Q: What does PET-OMat-S+D3(BJ) (machine-learned potential) give for cubic Rb₂LiAsF₆ (Fm3̄m, No. 225)?
A: The atomic volume is 15 Å^3/atom.

Q: What does mBEEF give for trigonal Pt₂Ti₃Si₄ (P3m1, No. 156)?
A: The atomic volume is 16 Å^3/atom.

Task: estimate the r²SCAN result for Sr2HfTiO6 (P4/mmm) (at 2.5 GPa).
Answer: atomic volume 13 Å^3/atom

Task: estimate the r²SCAN result for Ta2MnFeIr2Al2 (P-4m2).
Answer: atomic volume 14 Å^3/atom

Q: What does r²SCAN give for Cu3IrAl8 (Pm-3m)?
A: The atomic volume is 16 Å^3/atom.

Q: What does r²SCAN give for tetragonal Hf₂MoPt (P4/mmm, No. 123)?
A: The atomic volume is 18 Å^3/atom.

Task: estimate the rev-vdW-DF2 result for triclinic HfZr₂S₅Te (P1, No. 1) (biaxially strained by -2% in the (001) plane).
Answer: atomic volume 23 Å^3/atom

Task: estimate the rev-vdW-DF2 result for Ta2WSnS8 (Cm) (at 1 GPa).
Answer: atomic volume 19 Å^3/atom